Relaxed structures from a DFT study of Ga on P's site at the In core of the 90° Shockley partial in InP (F-43m)

They can include metastable forms and reference structures, such as a clean host or a free molecule. Learned potentials proposed many of the starting structures, and made any amorphous part.

The defect in the dipole's cell (GaIn288P287, charge +2), relaxed in r2SCAN:
576
Lattice="20.4103 -20.5032 0.021 22.9027 20.5032 -0.0398 0 0 16.707" pbc="T T T"
In 23.651 -16.662 0.02
P 23.527 -14.105 0.01
In 25.909 -13.215 0.014
P 11.417 -10.697 0.016
P 18.675 -10.681 0.007
P 25.878 -10.663 0.006
In 21.088 -9.829 0.005
In 28.268 -9.796 0.003
P 21.13 -7.266 0.004
P 28.297 -7.245 0.004
In 8.97 -6.378 0.01
In 16.317 -6.411 0.01
In 23.539 -6.402 0.002
In 30.697 -6.411 0.022
P 37.701 -3.919 -0.002
P 16.444 -3.839 0.025
P 23.679 -3.839 -0.004
P 30.779 -3.848 0.007
In 18.898 -2.994 0.006
In 26.085 -2.954 -0.008
In 21.697 0.438 0.008
In 14.999 0.672 0.004
P 36.891 2.931 -0.009
P 22.038 2.983 -0.004
In 24.467 3.863 -0.01
P 31.88 6.344 0.035
P 17.416 6.444 -0.001
P 24.586 6.417 -0.006
In 34.308 7.225 -0.012
In 19.822 7.28 -0.009
In 27.012 7.26 -0.001
P 12.651 9.83 -0.016
P 19.833 9.829 0.001
P 27.052 9.822 -0.008
In 15.047 10.657 0.03
In 22.232 10.69 -0.013
In 29.475 10.675 0.006
P 22.183 13.248 -0.019
P 29.455 13.244 -0.02
In 17.399 14.04 -0.005
In 24.588 14.097 -0.027
In 19.65 17.497 -0.033
P 3.586 -0.449 0.056
P 19.256 -0.443 0.05
In 31.864 3.768 0.109
P 15.009 13.199 0.087
In 33.185 -3.075 0.287
P 33.94 -0.608 0.898
P 36.013 -0.624 1.739
In 11.47 0.787 1.812
In 12.648 -6.354 2.047
P 12.674 -3.775 2.01
P 30.039 -0.494 2.003
In 25.352 0.444 1.992
In 40.882 0.445 2.037
P 11.412 3.278 1.978
In 23.242 17.51 2.045
P 22.887 20.059 2.045
P 17.649 -17.511 2.088
In 20.06 -16.653 2.094
P 19.924 -14.1 2.093
P 27.111 -14.097 2.085
In 15.033 -13.285 2.098
In 22.328 -13.245 2.094
P 15.035 -10.705 2.095
P 22.288 -10.689 2.09
P 29.448 -10.654 2.086
In 31.856 -9.869 2.087
In 10.207 -9.814 2.107
In 17.458 -9.837 2.097
In 24.685 -9.824 2.092
P 17.507 -7.265 2.105
P 24.717 -7.269 2.086
P 31.843 -7.337 2.091
P 10.214 -7.234 2.095
In 19.934 -6.416 2.093
In 27.111 -6.41 2.087
P 20.075 -3.852 2.097
P 27.217 -3.855 2.074
P 5.221 -3.841 2.091
In 36.518 -3.135 2.101
In 7.647 -2.983 2.116
In 15.159 -2.983 2.071
In 22.504 -2.98 2.08
In 29.615 -3.032 2.092
P 22.901 -0.436 2.065
In 4.858 0.418 2.106
In 18.046 0.428 2.135
P 4.456 2.964 2.075
P 18.427 2.972 2.086
P 25.684 2.987 2.062
In 35.551 3.706 2.077
In 20.851 3.844 2.079
In 28.147 3.814 2.07
In 6.829 3.854 2.057
In 13.817 4.016 2.106
P 35.51 6.301 2.066
P 20.976 6.4 2.084
P 28.228 6.378 2.08
P 13.844 6.531 2.073
In 30.667 7.212 2.128
In 9.062 7.315 2.051
In 16.256 7.302 2.096
In 23.385 7.271 2.081
P 16.25 9.838 2.114
P 23.423 9.829 2.079
P 30.693 9.79 2.093
In 18.645 10.68 2.092
In 25.837 10.682 2.076
P 18.593 13.228 2.092
P 25.805 13.245 2.065
In 20.981 14.093 2.073
In 28.222 14.097 2.067
P 20.853 16.647 2.055
In 34.226 -6.521 2.223
P 7.344 -0.417 2.17
P 15.506 -0.405 2.203
P 33.034 2.878 2.248
P 34.166 -3.986 2.41
In 32.347 0.414 2.645
Ga 11.451 -0.471 4.026
In 28.813 0.427 4.034
In 37.104 0.425 3.989
P 26.422 -0.438 4.124
P 39.591 -0.434 4.053
In 1.198 0.431 4.145
P 36.864 2.966 4.146
In 24.468 3.843 4.148
In 39.306 3.83 4.127
P 24.457 16.647 4.137
In 19.652 17.53 4.131
P 21.27 -17.524 4.176
In 23.668 -16.667 4.178
P 16.284 -14.115 4.179
P 23.525 -14.115 4.179
In 18.703 -13.255 4.178
In 25.913 -13.255 4.175
P 11.416 -10.709 4.193
P 18.676 -10.693 4.178
P 25.86 -10.704 4.176
In 13.829 -9.801 4.176
In 21.088 -9.838 4.176
In 28.245 -9.849 4.175
P 21.134 -7.278 4.173
P 28.243 -7.312 4.176
P 13.85 -7.217 4.162
In 30.656 -6.577 4.187
In 8.966 -6.395 4.192
In 16.289 -6.375 4.18
In 23.538 -6.409 4.171
P 30.636 -4.057 4.165
P 23.673 -3.853 4.164
P 37.714 -3.891 4.201
P 8.936 -3.832 4.189
P 16.383 -3.797 4.182
In 3.96 -3.007 4.178
In 11.417 -3.021 4.153
In 18.856 -2.989 4.172
In 26.077 -2.984 4.159
P 3.623 -0.455 4.157
P 19.223 -0.44 4.204
In 21.693 0.431 4.151
In 8.644 0.508 4.214
P 29.345 2.942 4.18
P 7.993 3.011 4.164
P 14.874 3.03 4.173
P 22.037 2.976 4.156
In 17.294 3.857 4.184
In 10.298 4.015 4.157
P 31.873 6.335 4.241
P 17.394 6.411 4.186
P 24.586 6.402 4.161
P 10.268 6.538 4.151
In 34.308 7.21 4.162
In 12.664 7.343 4.173
In 19.799 7.261 4.175
In 27.01 7.25 4.163
P 19.827 9.814 4.177
P 27.047 9.813 4.162
P 12.645 9.871 4.175
In 15.059 10.646 4.213
In 22.225 10.681 4.169
In 29.469 10.664 4.174
P 22.181 13.238 4.161
P 29.449 13.232 4.157
In 17.403 14.06 4.186
In 24.584 14.09 4.154
In 14.174 0.549 4.27
In 31.846 3.759 4.331
P 15.031 13.179 4.264
In 32.922 -3.113 4.489
P 32.244 -0.628 5.127
P 30.163 -0.625 5.945
P 36.133 -0.497 6.134
In 40.854 0.433 6.141
P 17.517 -7.257 6.25
P 20.08 -3.852 6.243
In 29.576 -3.117 6.237
In 22.506 -2.982 6.247
P 7.251 -0.427 6.2
P 22.889 -0.438 6.228
In 4.808 0.422 6.224
In 25.311 0.458 6.229
P 4.443 2.97 6.244
P 25.662 2.997 6.244
In 20.867 3.841 6.248
In 28.11 3.842 6.239
In 9.062 7.324 6.247
P 25.801 13.237 6.244
In 20.985 14.105 6.246
In 28.217 14.087 6.244
P 20.851 16.662 6.222
In 23.242 17.523 6.222
P 22.895 20.073 6.179
P 17.626 -17.521 6.257
In 20.045 -16.667 6.259
P 19.914 -14.11 6.267
P 27.108 -14.085 6.267
In 22.319 -13.256 6.264
In 15.077 -13.241 6.269
P 15.053 -10.675 6.26
P 22.28 -10.697 6.266
P 29.448 -10.643 6.269
In 10.21 -9.821 6.287
In 17.474 -9.822 6.262
In 24.676 -9.832 6.259
In 31.854 -9.845 6.293
P 24.703 -7.278 6.262
P 31.844 -7.311 6.3
P 10.217 -7.24 6.281
In 12.654 -6.364 6.279
In 19.942 -6.411 6.256
In 27.1 -6.436 6.264
P 5.208 -3.853 6.269
P 27.18 -3.885 6.259
P 12.694 -3.787 6.269
In 7.627 -2.985 6.258
In 36.513 -3.042 6.274
In 15.171 -2.917 6.284
P 15.475 -0.349 6.328
In 17.978 0.436 6.275
In 11.354 0.739 6.289
P 18.453 2.971 6.258
P 11.448 3.239 6.297
In 35.647 3.832 6.277
In 6.812 3.868 6.253
In 13.865 3.998 6.289
P 20.986 6.4 6.258
P 28.217 6.399 6.259
P 35.56 6.389 6.253
P 13.847 6.521 6.261
In 30.653 7.237 6.307
In 16.255 7.303 6.283
In 23.393 7.266 6.251
P 16.252 9.84 6.302
P 23.427 9.825 6.255
P 30.689 9.807 6.27
In 18.65 10.675 6.266
In 25.84 10.675 6.253
P 18.604 13.221 6.265
In 34.238 -6.509 6.369
P 33.221 2.936 6.429
P 34.192 -3.969 6.484
In 33.849 0.464 6.817
P 26.609 -0.425 8.243
In 29.106 0.437 8.185
In 37.379 0.401 8.166
P 21.253 -17.528 8.345
In 23.646 -16.664 8.345
In 25.903 -13.207 8.338
P 25.876 -10.656 8.347
P 13.891 -7.264 8.341
P 21.13 -7.266 8.349
In 16.32 -6.401 8.34
In 23.538 -6.4 8.348
P 16.451 -3.836 8.315
P 23.678 -3.837 8.339
In 11.292 -2.99 8.287
In 18.9 -2.987 8.334
In 26.083 -2.952 8.337
P 10.554 -0.495 8.319
P 3.651 -0.43 8.345
P 19.297 -0.446 8.285
P 39.774 -0.449 8.274
In 1.194 0.425 8.318
In 21.717 0.441 8.301
P 36.893 2.931 8.344
P 22.054 2.986 8.334
P 29.379 2.974 8.306
In 39.311 3.843 8.321
In 24.475 3.864 8.333
P 24.589 6.418 8.344
P 10.247 6.529 8.345
In 34.307 7.223 8.348
In 27.013 7.258 8.35
P 27.048 9.819 8.346
In 22.243 10.703 8.344
P 29.439 13.229 8.339
P 22.191 13.26 8.337
In 17.401 14.044 8.349
In 24.596 14.107 8.332
P 24.471 16.666 8.314
In 19.654 17.5 8.319
P 16.29 -14.103 8.361
P 23.525 -14.106 8.35
In 18.708 -13.246 8.357
P 11.418 -10.699 8.38
P 18.676 -10.683 8.353
In 13.843 -9.834 8.359
In 21.089 -9.829 8.353
In 28.266 -9.786 8.35
P 28.296 -7.238 8.356
In 8.951 -6.406 8.367
In 30.698 -6.408 8.376
P 37.704 -3.914 8.352
P 8.862 -3.842 8.369
P 30.778 -3.845 8.362
In 3.977 -2.985 8.361
In 8.179 0.439 8.407
P 7.952 3.003 8.353
P 15.015 3.124 8.355
In 17.388 3.927 8.357
In 10.271 4.005 8.401
P 31.879 6.343 8.392
P 17.447 6.465 8.363
In 12.655 7.315 8.356
In 19.841 7.3 8.351
P 12.649 9.844 8.351
P 19.846 9.847 8.357
In 15.049 10.663 8.391
In 29.469 10.664 8.359
P 15.011 13.205 8.444
In 14.507 0.613 8.542
In 31.863 3.767 8.464
In 33.186 -3.074 8.641
P 33.939 -0.606 9.255
In 12.082 0.631 9.971
P 36.015 -0.621 10.092
P 12.762 -3.753 10.311
In 25.365 0.45 10.331
P 17.652 -17.512 10.437
In 20.062 -16.653 10.439
P 19.925 -14.099 10.442
P 27.08 -14.046 10.428
In 22.328 -13.244 10.44
P 22.286 -10.686 10.44
P 29.437 -10.621 10.442
In 31.852 -9.856 10.449
In 17.464 -9.836 10.444
In 24.682 -9.82 10.438
P 17.512 -7.264 10.439
P 24.712 -7.263 10.437
P 31.842 -7.326 10.449
In 19.938 -6.412 10.438
In 27.105 -6.399 10.436
In 12.675 -6.338 10.396
P 20.08 -3.846 10.43
P 27.21 -3.844 10.427
In 22.508 -2.971 10.425
In 29.61 -3.027 10.444
In 15.276 -2.945 10.402
P 30.03 -0.488 10.357
P 15.907 -0.449 10.417
P 22.919 -0.428 10.38
In 18.276 0.434 10.426
In 40.9 0.446 10.379
P 4.393 2.972 10.425
P 18.514 2.988 10.434
P 25.693 2.994 10.411
P 11.444 3.08 10.427
In 35.553 3.705 10.432
In 28.154 3.822 10.422
In 6.737 3.915 10.401
In 20.908 3.864 10.432
In 13.802 3.989 10.404
P 35.513 6.3 10.423
P 21.007 6.418 10.438
P 28.236 6.388 10.432
P 13.849 6.513 10.446
In 16.256 7.298 10.447
In 23.409 7.286 10.436
In 9.037 7.354 10.411
P 23.438 9.843 10.434
P 30.703 9.806 10.447
In 18.645 10.683 10.446
In 25.85 10.695 10.433
P 18.594 13.232 10.447
P 25.816 13.256 10.424
In 20.983 14.098 10.429
In 28.231 14.113 10.429
P 20.854 16.653 10.409
In 23.243 17.517 10.401
P 22.914 20.069 10.374
In 15.037 -13.287 10.453
P 15.041 -10.708 10.452
In 10.215 -9.791 10.468
P 10.234 -7.203 10.453
P 5.233 -3.828 10.458
In 36.519 -3.132 10.455
In 7.653 -2.939 10.486
In 4.787 0.429 10.48
In 30.673 7.225 10.483
P 16.251 9.836 10.471
In 34.226 -6.516 10.579
P 7.233 -0.395 10.596
P 33.033 2.88 10.603
P 34.167 -3.982 10.766
In 32.341 0.417 10.998
P 12.402 -0.455 12.273
In 37.112 0.426 12.34
P 39.602 -0.431 12.398
In 28.804 0.432 12.392
P 21.244 -17.524 12.536
In 23.635 -16.659 12.541
P 16.29 -14.115 12.533
P 23.51 -14.107 12.536
In 18.708 -13.251 12.532
In 25.893 -13.238 12.534
P 11.422 -10.699 12.548
P 18.679 -10.688 12.531
P 25.849 -10.688 12.532
In 13.836 -9.795 12.53
In 21.091 -9.833 12.53
In 28.23 -9.824 12.528
P 21.13 -7.27 12.528
P 28.236 -7.291 12.529
P 13.863 -7.208 12.516
In 30.652 -6.568 12.542
In 16.311 -6.393 12.528
In 23.536 -6.403 12.527
In 9.035 -6.267 12.54
P 30.632 -4.049 12.518
P 16.431 -3.823 12.527
P 23.666 -3.843 12.519
P 9.075 -3.653 12.54
In 3.954 -2.998 12.536
In 18.898 -2.988 12.524
In 26.072 -2.975 12.515
In 11.641 -2.919 12.456
P 19.381 -0.453 12.536
P 3.585 -0.449 12.544
P 26.408 -0.427 12.484
In 1.171 0.431 12.51
In 14.77 0.436 12.491
In 21.806 0.44 12.511
P 29.344 2.947 12.536
P 14.945 2.995 12.466
P 22.08 2.991 12.518
P 36.869 2.966 12.499
P 7.878 3.112 12.496
In 39.313 3.829 12.481
In 17.334 3.86 12.504
In 24.501 3.862 12.507
In 10.237 4.014 12.473
P 17.415 6.411 12.531
P 24.612 6.422 12.517
P 10.247 6.542 12.482
In 34.311 7.216 12.516
In 12.647 7.336 12.519
In 19.814 7.268 12.522
In 27.034 7.278 12.518
P 19.833 9.819 12.529
P 27.079 9.846 12.517
P 12.641 9.866 12.53
In 22.23 10.686 12.522
In 29.503 10.718 12.526
P 22.182 13.241 12.516
P 29.513 13.302 12.509
In 17.401 14.059 12.54
In 24.585 14.094 12.509
P 24.453 16.65 12.493
In 19.651 17.532 12.484
P 37.713 -3.891 12.555
P 31.876 6.342 12.596
In 15.054 10.643 12.564
P 15.03 13.177 12.619
In 8.38 0.598 12.69
In 31.846 3.764 12.686
In 32.92 -3.109 12.843
P 32.239 -0.624 13.481
In 10.879 0.667 13.924
P 30.158 -0.622 14.3
P 36.136 -0.496 14.483
In 40.843 0.432 14.5
P 11.417 3.101 14.517
In 13.787 3.922 14.503
P 22.878 20.071 14.547
P 17.623 -17.521 14.617
In 20.04 -16.663 14.626
P 19.913 -14.106 14.627
P 27.087 -14.058 14.632
In 22.319 -13.252 14.629
In 15.081 -13.239 14.622
P 15.057 -10.672 14.613
P 22.278 -10.694 14.624
P 29.44 -10.623 14.613
In 10.216 -9.794 14.633
In 17.479 -9.82 14.62
In 24.675 -9.831 14.624
In 31.85 -9.841 14.642
P 17.518 -7.254 14.618
P 24.7 -7.276 14.62
P 10.232 -7.204 14.626
In 19.944 -6.409 14.619
In 27.096 -6.431 14.625
In 12.667 -6.336 14.626
P 5.222 -3.852 14.612
P 27.176 -3.88 14.615
P 20.083 -3.846 14.619
P 12.73 -3.742 14.641
In 29.572 -3.115 14.593
In 7.634 -2.951 14.604
In 15.234 -3.01 14.644
In 22.511 -2.976 14.614
In 36.513 -3.042 14.627
P 15.769 -0.465 14.641
P 22.897 -0.431 14.637
In 18.226 0.436 14.613
In 25.319 0.462 14.61
P 4.402 2.977 14.612
P 18.476 2.986 14.605
P 25.669 3.004 14.611
In 35.65 3.832 14.628
In 6.76 3.898 14.611
In 20.892 3.853 14.602
In 28.116 3.851 14.599
P 20.996 6.408 14.61
P 28.224 6.41 14.616
P 35.564 6.39 14.604
P 13.836 6.458 14.587
In 9.042 7.348 14.566
In 16.236 7.278 14.612
In 23.404 7.273 14.604
P 16.243 9.818 14.65
P 23.434 9.83 14.608
P 30.698 9.826 14.623
In 18.64 10.663 14.616
In 25.848 10.68 14.604
P 18.597 13.211 14.618
P 25.811 13.241 14.594
In 20.978 14.099 14.599
In 28.227 14.094 14.592
P 20.844 16.657 14.576
In 23.233 17.52 14.577
P 31.843 -7.308 14.652
In 34.237 -6.507 14.721
P 7.093 -0.441 14.661
In 4.7 0.425 14.659
In 30.659 7.252 14.66
P 34.191 -3.968 14.836
P 33.224 2.938 14.781
In 33.85 0.464 15.167
P 10.901 -0.347 16.352
In 29.109 0.437 16.545
In 37.375 0.401 16.521
P 39.767 -0.451 16.633
P 26.613 -0.427 16.617
In 10.251 4.022 16.561
P 10.243 6.539 16.646
P 21.254 -17.523 16.714
P 16.289 -14.102 16.716
In 18.707 -13.244 16.716
In 13.841 -9.827 16.708
P 13.883 -7.254 16.693
P 8.896 -3.805 16.704
In 3.971 -2.995 16.703
In 11.318 -2.904 16.668
In 1.149 0.426 16.704
In 8.355 0.403 16.685
P 7.968 2.969 16.664
P 29.38 2.974 16.663
P 14.909 3.156 16.671
In 39.308 3.844 16.679
In 17.359 3.907 16.69
In 12.655 7.299 16.67
P 24.464 16.655 16.662
